Simulation summary

NbTaZnO6 (P42nm)
functional: HSE
formation enthalpy: -2.55 eV atom⁻¹